DFT results

amorphous InGaZnO_x (In/Ga/Zn molar ratio 2/2/1), Ga atom (bonded to 4 O; 3.47 Å from the defect) at interstitial H (charge -1; as a hydroxyl; nearest metals Zn at 2.4 Å, In at 2.7 Å, In at 2.8 Å, Ga at 2.9 Å and In at 3.1 Å) | DFT (r2SCAN) (remark: such values missed their lab check; a learned potential made the glass; metals trap two of the electrons, and in HSE06 such forms are almost never as stable as charge +1) | quadrupole coupling C_Q of ⁷¹Ga: -13.7 MHz | field-gradient asymmetry η: 0.58
N on O's site in amorphous In-Zn oxide (In:Zn = 2:1), at an O site originally bonded to Zn at 1.90 Å, In at 2.05 Å, In at 2.08 Å | HSE06 (relaxed in HSE06) (remark: a learned potential made the glass; not checked against measurements, and a related check on crystals missed; the RPA puts such levels lower in energy; one site in one model; includes a lasting rearrangement of the glass) | transition level below conduction band (+1/-1): 0.41 eV
gas-phase dissociation GaCl3(NMe3)⁻ → GaCl2(NMe3)⁻ + Cl | ωB97M-V//ωB97X-D3(BJ) (remark: not checked against measurements) | dissociation energy at 0 K: 2.76 eV
isolated Li⁰–Zn⁰ atom pair, most stable electronic state found, E = 0 for the dissociated atoms | scalar-relativistic MP2 (remark: not checked against measurements) | interaction energy (2.2 Å apart): 0.437 eV | interaction energy (2.4 Å apart): 0.187 eV | interaction energy (2.6 Å apart): 0.066 eV
SiC (silicon carbide) (P6₃mc), PKA on the C sublattice, 4H polytype, on one of the polytype's inequivalent sites, bonded to 4 Si, 192-atom cell at 0 K, kicked about 3° off [11-20], 36° from pointing at a bonded neighbour, on a line that passes 0.2 Å from the C atom 3.1 Å ahead, one trajectory after a recoil of 20.6 eV | RPBE on r2SCAN geometries (remark: not checked against measurements) | potential energy over the perfect crystal's (at the trajectory's highest frame): 16.63 eV
the gas-phase ion-pair formation e⁻ + CHFCl → CFCl⁺ + H⁻ + e⁻ | r2SCAN-D4//ωB97X-D3(BJ) (remark: not checked against measurements) | thermochemical threshold energy at 0 K: 12.55 eV
V_O filled by one H in low-density amorphous InGaZnO₄ (mass density 5.24 g/cm³), average of 3 sites, each surrounded by 2 In + 2 Zn | hybrid DFT (HSE06) (remark: a learned potential made the glass; not checked against measurements; the RPA puts such levels lower in energy; some of its traps are shallow in r2SCAN, and may ionise in a larger cell) | transition level below conduction band (+1/-1): -0.18 eV | transition level below conduction band (+1/-1, after any downhill hop at each charge): -0.33 eV
amorphous SiO₂ surface with an OH density of 4.1 nm⁻², reaction [C4H11O2Si]* + Mo(CO)6 → [C4H11O2Si]Mo(CO)5* + CO at a full inhibitor layer of butyltrihydroxysilane (bound by Si(nBu)(OH)3 + H* → SiC4H11O2* + H2O; 2.8 per nm²), less one molecule per cell,, 1.45 nm² surface unit cell | r2SCAN+rVV10 (remark: not checked against measurements; one patch of a glass that a learned potential made; the slab has a lower form) | transition-state energy (relative to the separated reactants): 0.55 eV | activation barrier (from the adsorbed state): 1.35 eV | reaction energy (from the separated reactants to the adsorbed products): 0.16 eV | reaction energy (from the separated reactants to the separated products): 0.17 eV
C vacancy near the interface of SiO2 on 4H-SiC(11-20), on the 4H-SiC side, 6.8 Å from interface 2, site with 4 Si nearest neighbors | hybrid DFT (HSE06) (remark: one site in one model) | net spin moment (charge state +2): 0.00 μB | shortest distance across the vacancy, Si-Si (charge state +2): 3.25 Å
the gas-phase dissociative ionization e⁻ + GeH2I → GeH2⁺ (as loosely held pieces) + I + 2 e⁻ | r2SCAN-D4//ωB97X-D3(BJ) (remark: not checked against measurements) | thermochemical threshold energy at 0 K: 11.00 eV
HCN on the (111) surface of rhodium | detailed balance with unit sticking on r2SCAN+rVV10//rev-vdW-DF2 (remark: the same calculation in rev-vdW-DF2 missed its lab check on binding energies; the slab's lower magnetic state isn't used) | log10 of the desorption rate constant in s⁻¹ (200 °C): -1.9 | log10 of the desorption rate constant in s⁻¹ (300 °C): 1.4 | log10 of the desorption rate constant in s⁻¹ (400 °C): 3.6
ZrIr₃B₄ (P6₃/m), r2SCAN lattice parameters and atomic positions | r2SCAN+SOC | ballistic conductance per area (across the (0001) plane): 0.512 ×10¹⁵ S/m² | ballistic conductance per area (across the (10-10) plane): 0.283 ×10¹⁵ S/m² | ballistic conductance per area (across the (11-20) plane): 0.282 ×10¹⁵ S/m² | ballistic conductance per area (across the (10-11) plane): 0.475 ×10¹⁵ S/m²